DFT results

r²SCAN run on Σ19 [1-10](116) symmetric tilt boundary in CsCl-type RhAl (remark: not checked against measurements) finished: work of separation (W_sep) = 3.88 J/m^2
PBEsol run on Pd2Si [P-62m], randomly placed Pd vacancies, 12.2 per 100 lattice sites, or 18% of the Pd sites (remark: a cell changed shape, which a film might not allow) finished: electronic density of states at the Fermi energy, N(EF) = 0.24 states/(eV atom)